Relaxed structures from a DFT study of N on Si's site at the Si core of the basal 90° Shockley partial in SiC (P63mc)

They can include metastable forms and reference structures, such as a clean host or a free molecule. Learned potentials proposed many of the starting structures, and made any amorphous part.

The defect in the dipole's cell (C448NSi447, charge +2, net moment 1 μB), relaxed in r2SCAN:
896
Lattice="19.5304 -20.1947 -1.4829 17.7455 20.1947 1.5496 0 0 12.3107" pbc="T T T"
C 7.005 -2.981 -0.08
Si 5.327 -2.254 -0.096
C 19.116 -17.961 -0.006
Si 20.917 -17.339 -0.015
C 15.709 -15.408 0.01
C 20.992 -15.447 0.003
Si 17.484 -14.785 0.011
Si 22.786 -14.825 0.005
C 17.507 -12.899 0.025
C 22.818 -12.921 0.028
Si 15.746 -12.265 0.027
Si 21.048 -12.283 0.028
Si 26.391 -12.318 0.048
C 10.43 -10.422 0.026
C 15.738 -10.392 0.04
C 21.052 -10.39 0.043
Si 13.963 -9.776 0.039
Si 19.272 -9.757 0.045
Si 24.616 -9.756 0.049
C 8.646 -7.956 0.007
Si 10.417 -7.358 0.04
C 31.786 -5.281 0.026
Si 6.93 -4.854 -0.029
C 33.685 -2.757 0.006
C 28.112 -2.678 0.045
Si 31.917 -2.072 -0.028
C 26.397 -10.4 0.052
C 13.938 -7.9 0.054
C 19.246 -7.863 0.06
C 24.606 -7.84 0.059
C 29.966 -7.82 0.051
Si 15.693 -7.256 0.062
Si 21.016 -7.234 0.062
Si 26.386 -7.196 0.06
C 10.408 -5.51 0.064
C 15.64 -5.374 0.083
C 20.961 -5.342 0.077
C 26.363 -5.278 0.07
Si 12.134 -4.818 0.085
Si 17.387 -4.726 0.084
Si 22.727 -4.702 0.079
Si 28.151 -4.618 0.052
C 12.08 -2.934 0.131
C 17.276 -2.834 0.103
C 22.617 -2.806 0.098
Si 15.478 -2.217 0.118
Si 20.789 -2.192 0.098
Si 26.228 -2.119 0.111
C 15.259 -0.332 0.144
C 20.588 -0.307 0.113
Si 18.775 0.324 0.113
Si 24.114 0.368 0.126
Si 10.316 -2.408 0.158
C 26.002 -0.23 0.188
Si 13.429 0.28 0.194
C 9.895 -0.574 0.456
C 8.306 -0.56 1.106
C 29.744 -0.203 1.268
Si 7.885 -2.393 1.446
C 2.924 -0.316 1.431
Si 4.758 0.293 1.377
C 4.941 2.184 1.44
Si 6.783 2.767 1.444
Si 18.265 -17.321 1.536
C 23.662 -15.471 1.54
C 18.338 -15.434 1.547
Si 14.85 -14.762 1.55
Si 20.123 -14.806 1.546
Si 7.764 -7.352 1.54
C 7.775 -5.497 1.524
C 4.427 -2.875 1.455
C 30.999 -2.738 1.546
Si 2.705 -2.211 1.463
Si 34.647 -2.169 1.548
Si 29.215 -2.074 1.489
C 34.857 -0.274 1.529
Si 36.685 0.345 1.529
Si 31.502 0.431 1.498
C 31.629 2.305 1.549
Si 28.211 2.997 1.511
C 6.825 4.676 1.499
C 28.206 4.843 1.531
Si 10.428 10.438 1.544
C 15.791 12.326 1.535
C 21.097 12.284 1.538
Si 17.579 12.94 1.533
Si 22.869 12.886 1.538
Si 12.229 12.991 1.528
C 17.631 14.836 1.515
C 22.902 14.763 1.516
Si 14.072 15.519 1.513
Si 19.427 15.456 1.509
C 19.541 17.355 1.481
Si 17.8 18.004 1.487
C 14.864 -12.888 1.562
C 20.156 -12.909 1.563
C 25.491 -12.947 1.58
Si 13.098 -12.268 1.562
Si 18.391 -12.275 1.567
Si 23.716 -12.297 1.572
C 13.088 -10.407 1.574
C 18.389 -10.39 1.581
C 23.724 -10.392 1.585
Si 11.313 -9.808 1.568
Si 16.614 -9.76 1.583
Si 21.941 -9.756 1.585
Si 27.29 -9.754 1.594
C 11.299 -7.948 1.579
C 16.585 -7.873 1.598
C 21.922 -7.853 1.599
C 27.291 -7.823 1.597
Si 13.05 -7.297 1.595
Si 18.348 -7.241 1.601
Si 23.699 -7.218 1.6
Si 29.076 -7.181 1.592
C 13.015 -5.425 1.62
C 18.29 -5.354 1.619
C 23.656 -5.317 1.614
C 29.089 -5.245 1.581
Si 9.538 -4.919 1.604
Si 14.747 -4.751 1.626
Si 20.047 -4.716 1.619
Si 25.431 -4.662 1.614
Si 30.918 -4.652 1.572
C 19.932 -2.822 1.635
C 25.341 -2.756 1.639
Si 18.122 -2.202 1.642
Si 23.485 -2.171 1.636
Si 21.441 0.337 1.641
C 10.514 2.086 1.65
C 15.945 2.204 1.643
C 21.271 2.226 1.621
C 26.476 2.369 1.601
Si 12.308 2.771 1.646
Si 17.707 2.84 1.627
Si 23.006 2.873 1.61
Si 33.406 2.911 1.551
C 12.242 4.675 1.603
C 17.621 4.729 1.602
C 22.937 4.752 1.59
Si 8.632 5.286 1.563
Si 14.025 5.336 1.6
Si 19.384 5.367 1.595
Si 24.679 5.414 1.573
Si 29.965 5.456 1.557
C 8.639 7.22 1.557
C 13.995 7.246 1.577
C 19.343 7.26 1.577
C 24.654 7.284 1.568
C 29.963 7.316 1.569
Si 12.206 7.868 1.57
Si 17.56 7.885 1.575
Si 22.875 7.889 1.571
Si 28.186 7.918 1.564
C 12.206 9.786 1.552
C 17.549 9.779 1.558
C 22.859 9.761 1.56
Si 15.774 10.418 1.553
Si 21.089 10.397 1.556
Si 26.398 10.377 1.565
C 9.553 -3.089 1.669
C 14.649 -2.858 1.655
Si 12.864 -2.259 1.679
C 17.927 -0.316 1.653
C 23.273 -0.286 1.654
Si 16.109 0.311 1.673
C 12.578 -0.376 1.761
Si 26.687 0.528 1.798
Si 10.705 0.186 1.893
Si 28.868 0.55 2.743
Si 7.491 0.206 2.754
C 5.614 -0.361 2.888
Si 6.929 -4.854 3.049
C 7.004 -2.981 2.998
Si 5.326 -2.254 2.982
Si 2.069 0.325 2.979
C 7.688 2.104 2.973
C 2.245 2.215 3.001
C 29.046 2.381 3.034
Si 4.063 2.827 2.989
Si 5.936 5.331 3.039
Si 22.064 15.422 3.047
Si 16.765 15.476 3.05
C 16.871 17.377 3.028
C 19.107 -17.964 3.071
Si 20.91 -17.341 3.062
C 15.697 -15.418 3.086
C 20.989 -15.449 3.081
Si 17.475 -14.792 3.087
Si 22.784 -14.826 3.083
C 17.504 -12.903 3.102
C 22.817 -12.922 3.105
Si 15.743 -12.269 3.104
Si 21.046 -12.284 3.106
Si 26.391 -12.318 3.125
C 10.429 -10.423 3.103
C 15.736 -10.394 3.118
C 21.051 -10.39 3.121
C 26.398 -10.399 3.129
Si 13.962 -9.778 3.117
Si 19.272 -9.757 3.123
Si 24.618 -9.753 3.126
C 8.645 -7.957 3.084
C 13.938 -7.902 3.132
C 19.246 -7.862 3.138
C 24.611 -7.834 3.136
C 29.969 -7.825 3.131
Si 10.417 -7.359 3.117
Si 15.692 -7.257 3.14
Si 21.017 -7.233 3.14
Si 26.394 -7.188 3.137
C 10.408 -5.511 3.142
C 26.377 -5.26 3.144
C 31.801 -5.302 3.117
Si 28.172 -4.591 3.107
C 33.721 -2.798 3.096
C 28.169 -2.597 3.068
Si 31.958 -2.153 3.088
C 32.241 -0.258 3.052
Si 34.052 0.367 3.081
C 34.22 2.251 3.089
Si 9.549 2.692 3.142
Si 25.592 2.964 3.128
Si 30.794 2.963 3.079
C 9.532 4.627 3.12
C 14.941 4.714 3.144
C 20.286 4.736 3.136
C 25.565 4.817 3.117
C 30.828 4.823 3.094
Si 11.325 5.298 3.133
Si 16.714 5.358 3.137
Si 22.039 5.38 3.127
Si 27.318 5.453 3.084
C 11.314 7.224 3.111
C 16.674 7.258 3.117
C 22.003 7.264 3.113
C 27.306 7.311 3.1
Si 9.533 7.864 3.096
Si 14.886 7.88 3.113
Si 20.223 7.885 3.112
Si 25.527 7.905 3.105
C 9.537 9.79 3.084
C 14.88 9.784 3.095
C 20.208 9.769 3.097
C 25.514 9.764 3.103
Si 13.102 10.426 3.088
Si 18.437 10.409 3.093
Si 23.738 10.382 3.097
C 13.116 12.348 3.071
C 18.451 12.307 3.076
C 23.737 12.255 3.082
Si 20.23 12.921 3.073
Si 14.91 12.96 3.069
C 20.28 14.811 3.052
C 14.956 14.865 3.051
C 15.64 -5.374 3.161
C 20.962 -5.34 3.155
Si 12.134 -4.819 3.163
Si 17.386 -4.727 3.161
Si 22.729 -4.7 3.155
C 12.08 -2.934 3.208
C 17.274 -2.834 3.18
C 22.619 -2.802 3.172
Si 10.316 -2.408 3.236
Si 15.478 -2.217 3.195
Si 20.79 -2.191 3.173
Si 26.225 -2.1 3.171
C 15.258 -0.332 3.221
C 20.598 -0.305 3.18
Si 18.778 0.324 3.185
Si 24.054 0.371 3.213
C 13.251 2.173 3.196
C 18.617 2.216 3.167
C 23.891 2.255 3.157
Si 15.024 2.821 3.177
Si 20.367 2.852 3.156
C 25.87 -0.23 3.288
Si 13.429 0.28 3.272
C 9.895 -0.574 3.534
C 8.307 -0.56 4.183
C 29.538 -0.196 4.398
C 4.424 -2.874 4.534
Si 7.885 -2.393 4.523
Si 2.7 -2.212 4.542
C 2.916 -0.316 4.51
Si 4.755 0.293 4.456
C 4.94 2.183 4.519
Si 6.783 2.766 4.522
Si 18.254 -17.323 4.61
C 23.661 -15.472 4.617
C 18.333 -15.436 4.623
Si 14.844 -14.77 4.627
Si 20.119 -14.808 4.623
C 14.861 -12.894 4.64
C 20.154 -12.911 4.641
Si 13.097 -12.274 4.643
Si 18.388 -12.277 4.643
Si 23.716 -12.297 4.648
Si 11.313 -9.81 4.647
Si 7.764 -7.353 4.618
C 7.775 -5.498 4.602
C 30.98 -2.742 4.637
Si 34.654 -2.178 4.635
Si 29.183 -2.077 4.587
C 34.862 -0.281 4.625
Si 36.677 0.342 4.614
Si 31.4 0.412 4.578
C 31.593 2.282 4.617
Si 33.377 2.897 4.625
Si 28.191 3.006 4.591
C 6.824 4.675 4.577
C 28.195 4.848 4.62
Si 8.632 5.286 4.641
Si 29.959 5.454 4.634
C 8.639 7.219 4.634
C 24.651 7.294 4.647
C 29.96 7.316 4.649
Si 12.207 7.868 4.648
Si 22.873 7.893 4.649
Si 28.186 7.918 4.643
C 12.207 9.786 4.63
C 17.549 9.778 4.635
C 22.858 9.763 4.638
Si 10.429 10.436 4.623
Si 15.774 10.417 4.631
Si 21.088 10.398 4.634
Si 26.397 10.376 4.643
C 15.79 12.324 4.613
C 21.095 12.285 4.616
Si 17.577 12.939 4.611
Si 22.868 12.886 4.616
Si 12.234 12.981 4.613
C 17.63 14.835 4.593
C 22.902 14.763 4.594
Si 14.089 15.494 4.596
Si 19.425 15.456 4.587
C 19.538 17.354 4.558
Si 17.796 18.001 4.566
C 17.99 19.898 4.552
C 25.49 -12.947 4.657
C 13.088 -10.411 4.653
C 18.388 -10.392 4.658
C 23.724 -10.391 4.661
Si 16.614 -9.762 4.66
Si 21.942 -9.756 4.662
Si 27.29 -9.754 4.67
C 11.299 -7.95 4.657
C 16.584 -7.874 4.676
C 21.924 -7.852 4.675
C 27.292 -7.822 4.673
Si 13.05 -7.298 4.672
Si 18.347 -7.242 4.679
Si 23.701 -7.217 4.677
Si 29.074 -7.179 4.666
C 13.015 -5.425 4.697
C 18.289 -5.354 4.696
C 23.659 -5.314 4.689
C 29.083 -5.235 4.653
Si 9.538 -4.919 4.682
Si 14.747 -4.751 4.704
Si 20.046 -4.715 4.696
Si 25.437 -4.66 4.689
Si 30.912 -4.656 4.655
C 9.553 -3.089 4.746
C 14.649 -2.858 4.733
C 19.93 -2.821 4.71
C 25.352 -2.753 4.708
Si 18.121 -2.201 4.717
Si 23.481 -2.169 4.712
C 17.928 -0.315 4.727
C 23.237 -0.284 4.743
Si 16.109 0.311 4.748
Si 21.422 0.339 4.725
C 10.514 2.086 4.728
C 15.946 2.205 4.719
C 21.263 2.228 4.699
C 26.454 2.372 4.682
Si 12.308 2.771 4.723
Si 17.707 2.84 4.704
Si 22.995 2.88 4.69
C 12.242 4.676 4.681
C 17.622 4.729 4.679
C 22.934 4.757 4.669
Si 14.025 5.336 4.677
Si 19.385 5.367 4.672
Si 24.673 5.429 4.654
C 13.995 7.246 4.655
C 19.344 7.26 4.654
Si 17.56 7.885 4.652
Si 12.864 -2.259 4.757
C 12.579 -0.376 4.838
Si 26.553 0.545 4.842
Si 10.706 0.186 4.971
Si 7.492 0.206 5.83
C 5.615 -0.361 5.963
Si 28.891 0.55 5.968
C 19.103 -17.962 6.146
Si 20.909 -17.341 6.137
Si 6.93 -4.854 6.126
C 7.004 -2.981 6.075
Si 5.326 -2.254 6.059
Si 2.063 0.325 6.061
C 7.689 2.104 6.051
C 2.242 2.214 6.078
C 29.012 2.377 6.133
Si 4.061 2.826 6.066
Si 5.936 5.331 6.117
C 20.278 14.812 6.131
C 14.961 14.855 6.139
Si 22.062 15.422 6.125
Si 16.767 15.473 6.132
C 16.876 17.373 6.113
C 15.696 -15.42 6.164
C 20.988 -15.449 6.157
Si 17.474 -14.792 6.164
Si 22.784 -14.827 6.16
C 17.503 -12.904 6.179
C 22.817 -12.922 6.182
Si 15.741 -12.273 6.182
Si 21.046 -12.285 6.182
Si 26.391 -12.318 6.203
C 10.431 -10.426 6.183
C 15.736 -10.397 6.195
C 21.051 -10.391 6.197
C 26.398 -10.399 6.206
Si 13.963 -9.778 6.194
Si 19.272 -9.758 6.199
Si 24.617 -9.754 6.203
C 8.646 -7.958 6.162
C 13.938 -7.902 6.209
C 19.246 -7.863 6.214
C 24.61 -7.836 6.214
C 29.967 -7.824 6.206
Si 10.417 -7.359 6.195
Si 15.692 -7.256 6.217
Si 21.016 -7.234 6.216
Si 26.392 -7.191 6.214
C 10.408 -5.511 6.219
C 15.64 -5.374 6.238
C 20.96 -5.341 6.23
C 26.374 -5.267 6.219
C 31.795 -5.298 6.201
Si 12.134 -4.818 6.24
Si 17.387 -4.726 6.239
Si 22.726 -4.702 6.231
Si 28.167 -4.599 6.189
C 22.611 -2.805 6.244
C 33.708 -2.794 6.177
C 28.157 -2.617 6.155
Si 20.784 -2.19 6.248
Si 26.226 -2.112 6.248
Si 31.942 -2.145 6.183
C 32.192 -0.249 6.169
Si 34.013 0.366 6.157
C 18.615 2.217 6.246
C 34.205 2.249 6.163
C 23.878 2.259 6.234
Si 9.549 2.692 6.219
Si 20.364 2.853 6.237
Si 25.573 2.979 6.226
Si 30.782 2.952 6.159
C 9.533 4.627 6.198
C 14.941 4.714 6.221
C 20.286 4.737 6.215
C 25.559 4.828 6.193
C 30.819 4.811 6.173
Si 11.325 5.299 6.21
Si 16.714 5.357 6.215
Si 22.038 5.382 6.208
Si 27.313 5.46 6.169
C 11.314 7.225 6.189
C 16.675 7.257 6.194
C 22.003 7.265 6.192
C 27.305 7.316 6.18
Si 9.533 7.864 6.173
Si 14.887 7.879 6.191
Si 20.222 7.885 6.19
Si 25.526 7.906 6.187
C 9.537 9.788 6.162
C 14.881 9.783 6.174
C 20.207 9.769 6.175
C 25.513 9.765 6.183
Si 13.103 10.424 6.168
Si 18.436 10.409 6.172
Si 23.738 10.383 6.175
C 13.119 12.342 6.155
C 18.45 12.308 6.155
C 23.737 12.255 6.159
Si 20.229 12.921 6.151
Si 14.912 12.955 6.153
C 12.08 -2.934 6.286
C 17.276 -2.833 6.258
Si 10.316 -2.408 6.313
Si 15.479 -2.217 6.273
C 15.26 -0.331 6.299
C 20.58 -0.305 6.26
Si 13.43 0.281 6.349
Si 18.771 0.325 6.264
Si 24.035 0.379 6.289
C 13.251 2.173 6.274
Si 15.025 2.821 6.255
C 25.89 -0.233 6.365
C 9.895 -0.574 6.611
C 8.307 -0.56 7.261
C 29.594 -0.224 7.535
Si 4.759 0.293 7.531
C 4.427 -2.875 7.611
Si 7.886 -2.393 7.6
Si 2.704 -2.212 7.619
C 2.926 -0.317 7.583
C 4.941 2.183 7.595
Si 6.783 2.767 7.599
C 19.534 17.356 7.641
C 17.978 19.898 7.639
Si 18.267 -17.317 7.687
C 23.662 -15.471 7.694
C 18.337 -15.432 7.7
Si 14.846 -14.778 7.708
Si 20.123 -14.805 7.7
C 14.861 -12.899 7.72
C 20.155 -12.909 7.718
C 25.491 -12.947 7.734
Si 13.098 -12.272 7.719
Si 18.389 -12.277 7.72
Si 23.716 -12.298 7.725
C 13.089 -10.41 7.73
C 18.389 -10.392 7.735
C 23.723 -10.393 7.738
Si 11.314 -9.809 7.724
Si 16.614 -9.761 7.736
Si 21.94 -9.757 7.739
Si 27.289 -9.754 7.748
C 11.3 -7.949 7.734
Si 7.764 -7.353 7.695
Si 13.051 -7.297 7.75
Si 29.073 -7.181 7.742
C 7.775 -5.498 7.679
C 29.082 -5.245 7.729
Si 30.908 -4.647 7.742
C 30.974 -2.728 7.738
Si 34.624 -2.167 7.722
Si 29.173 -2.092 7.677
C 34.801 -0.271 7.723
Si 36.657 0.346 7.7
Si 31.366 0.424 7.722
C 31.594 2.282 7.695
Si 33.376 2.897 7.702
Si 28.168 3.019 7.688
C 6.825 4.675 7.654
C 28.192 4.856 7.704
Si 8.632 5.286 7.718
Si 24.674 5.422 7.743
Si 29.963 5.434 7.723
C 8.639 7.219 7.712
C 13.995 7.246 7.733
C 19.343 7.26 7.732
C 24.652 7.289 7.73
C 29.964 7.302 7.733
Si 12.207 7.868 7.726
Si 17.56 7.885 7.73
Si 22.874 7.891 7.729
Si 28.187 7.913 7.725
C 12.207 9.786 7.71
C 17.548 9.779 7.714
C 22.858 9.762 7.716
Si 10.429 10.436 7.7
Si 15.773 10.418 7.711
Si 21.088 10.397 7.711
Si 26.398 10.375 7.721
C 15.79 12.326 7.697
C 21.096 12.284 7.693
Si 17.577 12.94 7.692
Si 22.868 12.886 7.693
Si 12.232 12.983 7.693
C 17.628 14.837 7.677
C 22.902 14.763 7.672
Si 14.084 15.498 7.676
Si 19.424 15.457 7.667
Si 17.79 18.002 7.651
C 16.585 -7.874 7.752
C 21.921 -7.854 7.752
C 27.29 -7.824 7.751
Si 18.348 -7.241 7.756
Si 23.697 -7.221 7.754
C 13.015 -5.425 7.775
C 18.29 -5.354 7.774
C 23.651 -5.321 7.765
Si 9.538 -4.919 7.759
Si 14.748 -4.75 7.781
Si 20.047 -4.715 7.774
Si 25.424 -4.67 7.76
C 9.553 -3.089 7.824
C 14.649 -2.858 7.81
C 19.933 -2.821 7.79
C 25.322 -2.769 7.765
Si 12.864 -2.259 7.834
Si 18.122 -2.201 7.797
Si 23.468 -2.171 7.782
C 17.928 -0.314 7.809
C 23.22 -0.287 7.813
Si 16.11 0.311 7.828
Si 21.414 0.338 7.798
C 10.515 2.086 7.805
C 15.946 2.205 7.798
C 21.261 2.228 7.779
C 26.426 2.402 7.756
Si 12.309 2.771 7.801
Si 17.707 2.84 7.783
Si 22.995 2.877 7.778
C 12.242 4.675 7.758
C 17.622 4.729 7.758
C 22.933 4.756 7.75
Si 14.025 5.336 7.755
Si 19.385 5.367 7.751
C 12.579 -0.376 7.916
Si 26.564 0.557 7.944
Si 10.706 0.186 8.049
Si 7.492 0.206 8.908
Si 28.676 0.554 8.929
C 5.616 -0.361 9.041
Si 5.328 -2.254 9.137
Si 2.074 0.325 9.129
C 7.689 2.104 9.128
Si 4.064 2.827 9.142
C 19.119 -17.957 9.221
Si 20.918 -17.337 9.214
C 15.699 -15.421 9.245
C 20.993 -15.446 9.235
Si 17.481 -14.791 9.243
Si 22.786 -14.825 9.237
C 8.646 -7.957 9.24
Si 6.93 -4.854 9.204
C 7.005 -2.981 9.153
C 28.088 -2.677 9.195
C 2.246 2.216 9.152
C 34.222 2.264 9.241
C 29.029 2.357 9.198
Si 5.937 5.331 9.194
C 9.536 9.79 9.239
Si 13.101 10.427 9.248
Si 18.437 10.409 9.25
C 18.451 12.307 9.233
C 23.737 12.255 9.237
C 13.115 12.35 9.238
Si 20.23 12.921 9.229
Si 14.908 12.963 9.235
C 20.28 14.811 9.209
C 14.951 14.869 9.225
Si 22.064 15.422 9.202
Si 16.76 15.48 9.213
C 16.857 17.383 9.197
C 17.504 -12.903 9.257
C 22.819 -12.921 9.26
Si 15.744 -12.268 9.257
Si 21.048 -12.283 9.26
Si 26.391 -12.318 9.28
C 10.431 -10.423 9.26
C 15.737 -10.394 9.271
C 21.052 -10.39 9.275
C 26.397 -10.4 9.284
Si 13.964 -9.776 9.271
Si 19.273 -9.757 9.277
Si 24.615 -9.757 9.281
C 13.939 -7.901 9.287
C 19.246 -7.862 9.292
C 24.604 -7.841 9.291
C 29.965 -7.821 9.287
Si 10.418 -7.358 9.273
Si 15.693 -7.256 9.294
Si 21.016 -7.234 9.294
Si 26.384 -7.197 9.291
C 10.408 -5.51 9.296
C 15.64 -5.374 9.316
C 20.961 -5.341 9.309
C 26.356 -5.28 9.295
C 31.78 -5.277 9.291
Si 12.134 -4.818 9.318
Si 17.387 -4.726 9.317
Si 22.728 -4.701 9.311
Si 28.141 -4.619 9.252
C 17.276 -2.833 9.336
C 22.619 -2.803 9.328
C 33.661 -2.748 9.271
Si 20.789 -2.19 9.33
Si 26.171 -2.119 9.3
Si 31.871 -2.076 9.323
C 20.592 -0.304 9.345
Si 18.776 0.324 9.345
Si 33.996 0.398 9.288
C 18.615 2.216 9.325
C 23.882 2.25 9.32
Si 9.549 2.692 9.297
Si 15.024 2.821 9.333
Si 20.365 2.851 9.318
Si 25.589 2.95 9.312
Si 30.791 2.893 9.251
C 9.533 4.627 9.275
C 14.941 4.714 9.299
C 20.285 4.736 9.294
C 25.562 4.81 9.288
C 30.832 4.773 9.272
Si 11.325 5.298 9.288
Si 16.714 5.358 9.293
Si 22.037 5.38 9.288
Si 27.311 5.455 9.254
C 11.314 7.224 9.266
C 16.674 7.258 9.272
C 22.002 7.264 9.27
C 27.303 7.312 9.262
Si 9.533 7.864 9.251
Si 14.886 7.88 9.269
Si 20.222 7.885 9.269
Si 25.525 7.906 9.267
C 14.879 9.784 9.252
C 20.207 9.769 9.253
C 25.513 9.764 9.261
Si 23.738 10.383 9.253
C 12.08 -2.934 9.364
Si 10.316 -2.408 9.391
Si 15.479 -2.217 9.351
C 15.259 -0.332 9.377
C 25.779 -0.258 9.408
Si 13.43 0.28 9.427
Si 24.022 0.358 9.368
C 13.251 2.173 9.352
C 32.083 -0.127 9.457
C 9.895 -0.574 9.689
C 8.307 -0.56 10.338
C 28.52 -0.219 10.632
Si 4.759 0.293 10.609
C 4.428 -2.875 10.688
Si 7.886 -2.393 10.678
Si 2.705 -2.211 10.695
C 2.924 -0.315 10.661
C 4.941 2.184 10.672
Si 6.784 2.767 10.677
Si 28.205 2.992 10.748
C 6.825 4.676 10.731
C 22.903 14.762 10.749
Si 19.426 15.456 10.743
C 19.539 17.355 10.715
Si 17.797 18.005 10.723
C 18.001 19.9 10.7
Si 18.284 -17.31 10.768
C 23.663 -15.47 10.772
C 18.345 -15.427 10.779
Si 14.861 -14.755 10.785
Si 20.128 -14.802 10.778
C 14.867 -12.885 10.796
C 20.158 -12.907 10.796
C 25.491 -12.947 10.813
Si 13.099 -12.268 10.793
Si 18.391 -12.275 10.798
Si 23.716 -12.298 10.804
C 13.089 -10.407 10.806
C 18.389 -10.39 10.812
C 23.723 -10.393 10.817
Si 11.313 -9.807 10.802
Si 16.615 -9.76 10.814
Si 21.941 -9.757 10.817
Si 27.288 -9.755 10.826
C 11.3 -7.948 10.812
C 16.585 -7.873 10.83
C 21.921 -7.854 10.831
C 27.286 -7.825 10.829
Si 7.764 -7.352 10.773
Si 13.051 -7.296 10.827
Si 18.348 -7.241 10.834
Si 23.697 -7.22 10.833
Si 29.067 -7.179 10.822
C 7.775 -5.497 10.757
C 23.654 -5.319 10.846
C 29.058 -5.239 10.81
Si 9.538 -4.919 10.837
Si 25.43 -4.667 10.847
Si 30.861 -4.614 10.815
C 30.84 -2.637 10.809
Si 34.654 -2.154 10.785
Si 28.926 -2.078 10.758
C 34.901 -0.266 10.762
Si 36.702 0.349 10.758
C 31.66 2.18 10.817
C 26.506 2.292 10.828
Si 33.421 2.896 10.788
C 12.242 4.675 10.836
C 17.621 4.729 10.836
C 22.933 4.753 10.829
C 28.198 4.839 10.78
Si 8.632 5.286 10.796
Si 14.025 5.336 10.833
Si 19.384 5.367 10.829
Si 24.674 5.421 10.819
Si 29.961 5.447 10.789
C 8.639 7.22 10.789
C 13.995 7.246 10.811
C 19.343 7.26 10.81
C 24.65 7.289 10.807
C 29.961 7.31 10.803
Si 12.206 7.868 10.803
Si 17.56 7.885 10.808
Si 22.873 7.891 10.807
Si 28.185 7.917 10.8
C 12.205 9.786 10.787
C 17.548 9.779 10.791
C 22.858 9.762 10.794
Si 10.428 10.438 10.778
Si 15.773 10.419 10.788
Si 21.089 10.397 10.789
Si 26.398 10.376 10.799
C 15.791 12.327 10.773
C 21.096 12.284 10.771
Si 17.578 12.941 10.768
Si 22.869 12.886 10.771
Si 12.227 12.993 10.776
C 17.63 14.837 10.751
Si 14.064 15.524 10.759
C 13.015 -5.424 10.852
C 18.29 -5.354 10.851
Si 14.748 -4.75 10.859
Si 20.047 -4.716 10.852
C 9.553 -3.089 10.901
C 14.649 -2.858 10.888
C 19.933 -2.822 10.868
C 25.343 -2.76 10.871
Si 12.864 -2.259 10.912
Si 18.123 -2.201 10.875
Si 23.48 -2.17 10.873
C 17.929 -0.315 10.887
C 23.239 -0.288 10.915
Si 16.11 0.311 10.906
Si 21.429 0.335 10.892
Si 26.689 0.404 10.893
C 10.514 2.086 10.883
C 15.945 2.204 10.876
C 21.264 2.226 10.86
Si 12.308 2.771 10.879
Si 17.707 2.84 10.862
Si 22.999 2.872 10.853
C 12.579 -0.376 10.994
N 31.495 0.604 10.955
Si 10.706 0.186 11.126
Si 29.474 0.591 11.931
Si 7.492 0.206 11.986
C 5.615 -0.36 12.119
C 32.263 -0.104 12.152
Si 2.075 0.326 12.212
C 7.688 2.104 12.206
C 2.247 2.217 12.232
C 29.098 2.36 12.25
Si 4.065 2.828 12.221
Si 34.086 0.398 12.277
C 34.252 2.27 12.323
Si 30.836 2.987 12.328
C 25.572 4.796 12.344
C 30.844 4.83 12.322
Si 5.937 5.331 12.272
Si 27.315 5.453 12.32
C 11.313 7.224 12.344
C 16.674 7.258 12.35
C 22.001 7.263 12.347
C 27.304 7.311 12.335
Si 9.533 7.864 12.329
Si 14.886 7.88 12.346
Si 20.222 7.885 12.346
Si 25.526 7.906 12.341
C 9.536 9.79 12.317
C 14.88 9.783 12.329
C 20.208 9.769 12.331
C 25.514 9.765 12.338
Si 13.102 10.426 12.323
Si 18.437 10.409 12.327
Si 23.739 10.383 12.33
C 13.118 12.347 12.309
C 18.452 12.307 12.309
C 23.737 12.255 12.315
Si 20.231 12.921 12.306
Si 14.91 12.965 12.307
C 20.281 14.811 12.285
C 14.954 14.875 12.291
Si 22.064 15.422 12.28
Si 16.765 15.479 12.286
C 16.872 17.379 12.266
C 13.251 2.173 12.43
C 18.616 2.216 12.403
C 23.904 2.249 12.388
Si 9.549 2.692 12.374
Si 15.024 2.821 12.41
Si 20.366 2.851 12.393
Si 25.615 2.928 12.361
C 9.532 4.627 12.353
C 14.941 4.714 12.377
C 20.284 4.736 12.371
Si 11.325 5.298 12.366
Si 16.713 5.358 12.37
Si 22.037 5.379 12.363
C 18.001 19.901 13.782
